Calculated properties

According to TASK, BeZn4SeTe4 (Imm2) has a hole mass (harmonic mean over directions) of 0.304 m_e.
At the r²SCAN level, KNa2TlCl4 (P2/m) shows a hole mass (harmonic mean over directions) of 1.400 m_e.